DFT results

PrCuSe2 (P21/c) | DFT-r2SCAN | Pr 5d electron count per atom (filled states) 1.9 | Cu 3d electron count per atom (filled states) 9.8 | copper 3d band centre (filled states only, valence band top at zero) -2.07 eV | Se 4p electron count per atom (filled states) 4.7 | selenium 4p band centre (filled states only, valence band top at zero) -2.99 eV